{"compound": "bare TiSi2 (001) substrate (C54 phase)", "system": "P atom (in PH2; bonded to 2 H, and to Si and Ti of the surface) of reacted PH3 (split into PH2 (on Si and Ti) and H (on Si and Ti)), coverage 0.64 × 10¹⁴ cm⁻²", "method": "r2SCAN ΔSCF on r2SCAN+rVV10 geometries", "remark": "its lab check passed, but had no case like this; the thin slab distorts; the surface is metastable, as it has a lower form; other products may be lower", "P 2p3/2 core-level binding energy relative to EF (calibrated against one experimental peak) [eV]": 129.81}
{"compound": "a-SiO2 (4.1 OH/nm²)", "system": "P atom (in a molecule with no bond to the surface; bonded to 3 O and C) of intact adsorbed BuPO3H2, coverage 0.69 × 10¹⁴ cm⁻²", "method": "r2SCAN ΔSCF on r2SCAN+rVV10 geometries", "remark": "its lab check passed, but had no case like this; one small patch, and a learned potential made the glass; the surface is metastable, as it has a lower form", "P 2p3/2 XPS peak position on a binding-energy scale zeroed at the adsorbate-free surface's vacuum level and calibrated with one measured line [eV]": 139.42}
{"compound": "silicon (100) surface in the 2×1 reconstruction with one hydrogen atom bonded to each dimer atom", "system": "P atom (in Cl2P; bonded to 2 Cl, and to Si of the surface) of reacted PCl3 (split into Cl2P (on Si) and Cl (on Si)), coverage 0.85 × 10¹⁴ cm⁻²", "method": "r2SCAN ΔSCF on r2SCAN+rVV10 geometries", "remark": "its lab check passed, but had no case like this; other products may be lower; less sure, as electrons probably drifted into a level that the hole pulls down", "P 2p3/2 XPS peak position on a binding-energy scale zeroed at the adsorbate-free surface's vacuum level and calibrated with one measured line [eV]": 136.21}
{"compound": "InP(100)-(2×2), ending in P dimers with one H each", "method": "r2SCAN ΔSCF on r2SCAN+rVV10 geometries", "remark": "its lab check passed, but had no case like this", "P 2p3/2 core-level binding energy of an interior atom about 6 Å below the surface (relative to vacuum, calibrated against one experimental peak) [eV]": 133.17}
{"compound": "hydroxyl-covered monoclinic ZrO2(-111) with a bridging OH density of 4.5 × 10¹⁴ cm⁻²", "system": "P atom (in C4H10O3P; bonded to 3 O and C) of reacted BuPO3H2 (split into C4H10O3P (on Zr) and H (on O)), coverage 0.75 × 10¹⁴ cm⁻²", "method": "PBEsol ΔSCF on r2SCAN+rVV10 geometries", "remark": "its lab check passed, but had no case like this; other products may be lower", "P 2p3/2 XPS peak position on a binding-energy scale zeroed at the adsorbate-free surface's vacuum level and calibrated with one measured line [eV]": 137.56}
{"compound": "bare Mo(110)", "system": "P atom (bonded to 4 Mo of the surface) of reacted PH3 (split into P (on Mo) and 3 × H (on Mo)), coverage 0.89 per nm²", "method": "r2SCAN ΔSCF on r2SCAN+rVV10 geometries", "remark": "its lab check passed, but had no case like this; other products may be lower", "P 2p3/2 core-level binding energy relative to EF (calibrated against one experimental peak) [eV]": 127.97}
{"compound": "Si(001) with an overlayer of HfO2", "system": "added P atom (bonded to 3 Si at 2.29 to 2.35 Å; 0.5 Å into the Si from the interface) at a Si dangling bond (backed by three Si) with P in place of the Si (charge 0; 0.5 Å into the Si from the interface) in a stack", "method": "PBEsol ΔSCF on HSE06 geometries", "remark": "atoms' shifts narrowly missed their lab check; one small model of the interface", "B.E. of the P 2p3/2 photoelectron line w.r.t. Ev of Si, after calibration to one measured line [eV]": 128.77}
{"compound": "bare Ru(0001) surface", "system": "P atom (bonded to 3 Ru of the surface) of reacted PH3 (split into P (on Ru) and 3 × H (on Ru)), coverage 0.99 × 10¹⁴ cm⁻²", "method": "RPBE ΔSCF on r2SCAN+rVV10 geometries", "remark": "its lab check passed, but had no case like this; other products may be lower", "P 2p3/2 core-level binding energy relative to EF (calibrated against one experimental peak) [eV]": 128.28}
{"compound": "bare Rh(111) surface", "system": "P atom (bonded to 3 H, and to Rh of the surface) of intact adsorbed PH3, coverage 1.01 × 10¹⁴ cm⁻²", "method": "RPBE ΔSCF on r2SCAN+rVV10 geometries", "remark": "its lab check passed, but had no case like this; at best metastable, as a reacted form is lower", "P 2p3/2 core-level binding energy relative to EF (calibrated against one experimental peak) [eV]": 130.69}
{"compound": "hydroxylated m-HfO2(-111) with terminal and bridging OH coverages of 2.3 and 2.3 nm⁻²", "system": "P atom (bonded to 3 O and C) of intact adsorbed BuPO3H2, coverage 0.76 × 10¹⁴ cm⁻²", "method": "PBEsol ΔSCF on r2SCAN+rVV10 geometries", "remark": "its lab check passed, but had no case like this; at best metastable, as a reacted form is lower", "P 2p3/2 XPS peak position on a binding-energy scale zeroed at the adsorbate-free surface's vacuum level and calibrated with one measured line [eV]": 138.24}
{"compound": "Si(001)/SiO2/HfO2 stack", "system": "added P atom (bonded to 1 O at 1.66 Å and 2 Si at 2.27 to 2.29 Å; 0.5 Å into the Si from the Si/SiO2 interface at the channel's upper face) at a Si dangling bond (backed by two Si and one O) with P in place of the Si (charge 0; 0.5 Å into the Si from the Si/SiO2 interface at the channel's upper face) in a stack", "method": "r2SCAN ΔSCF on HSE06 geometries", "remark": "atoms' shifts narrowly missed their lab check; one small model of the interface", "B.E. of the P 2p3/2 photoelectron line w.r.t. Ev of Si, after calibration to one measured line [eV]": 129.71}
{"compound": "gaseous tetrakis(trifluorophosphine)platinum (Pt(PF3)4)", "system": "P atom (bonded to 3 F and Pt; one of 4 alike), isolated molecule", "method": "RPBE ΔSCF on r2SCAN+rVV10 geometries", "remark": "its lab check passed, but lacked some of these elements", "P 2p3/2 photoelectron peak position on a vacuum-referenced binding-energy scale calibrated with one experimental line [eV]": 140.83, "shift in P 2p3/2 core ionisation energy relative to phosphorus attached to 3 H in PH3 gas [eV]": 3.79}
{"compound": "Al2O3 on In-terminated InP(001)", "system": "mean line of the regular P atoms inside the InP in a stack", "method": "HSE06 ΔSCF", "remark": "one small model of the interface", "P 2p3/2 CEBE relative to Ev of InP, calibrated using a single measured line [eV]": 127.65}
{"compound": "gaseous phosphoryl chloride (POCl3)", "system": "P atom (bonded to O and 3 Cl), isolated gas-phase molecule", "method": "PBEsol ΔSCF on r2SCAN+rVV10 geometries", "P 2p3/2 photoelectron peak position on a vacuum-referenced binding-energy scale calibrated with one experimental line [eV]": 140.72, "shift in P 2p3/2 core ionisation energy relative to phosphorus attached to 3 H in PH3 gas [eV]": 3.69}
{"compound": "coherent epitaxial GaP film on Si(001)", "system": "mean line of the regular P atoms inside the GaP in a stack", "method": "r2SCAN ΔSCF on HSE06 geometries", "remark": "one small model of the interface", "B.E. of the P 2p3/2 photoelectron line w.r.t. Ev of Si, after calibration to one measured line [eV]": 128.79}
{"compound": "bare Cu(111) surface", "system": "P atom (bonded to 3 H, and to Cu of the surface) of intact adsorbed PH3, coverage 1.14 × 10¹⁴ cm⁻²", "method": "PBEsol ΔSCF on r2SCAN+rVV10 geometries", "remark": "its lab check passed, but had no case like this", "P 2p3/2 core-level binding energy relative to EF (calibrated against one experimental peak) [eV]": 130.91}
{"compound": "gaseous tetrakis(trifluorophosphine)nickel (Ni(PF3)4)", "system": "P atom (bonded to 3 F and Ni; one of 4 alike), isolated gas-phase molecule", "method": "RPBE ΔSCF on r2SCAN+rVV10 geometries", "remark": "its lab check passed, but lacked some of these elements", "P 2p3/2 photoelectron peak position on a vacuum-referenced binding-energy scale calibrated with one experimental line [eV]": 140.76, "shift in P 2p3/2 core ionisation energy relative to phosphorus attached to 3 H in PH3 gas [eV]": 3.72}